Calculated properties

wurtzite GaN in P6_3mc, no. 186, W interstitial, charge +1, spin 1/2, about Cs symmetry, nucleus: Ga with 2 N at 1.87 to 1.89 Å and 1 W at 2.34 Å, 2.34 Å from the atom with the most spin, mean of 2 alike | DD-PBE0 on HSE06 geometries (remark: the isotropic part lacks core polarization) | ⁶⁹Ga isotropic hyperfine coupling 98.5 MHz | ⁶⁹Ga anisotropic hyperfine parameter b (A∥ = a + 2b) 14.9 MHz